When aqueous-phase [Ni(H2PO2)(H2O)5]+ (octahedral, triplet, ligand bound by 1 O; ligand, in any protonation state: hypophosphite) is calculated with B3LYP-D4/C-PCM with no outer waters, the bond distance R(Ni–O) to the ligand is 2.042 Å, the shortest Ni–OH2 bond length is 2.090 Å and the largest Ni–Ow bond distance is 2.104 Å.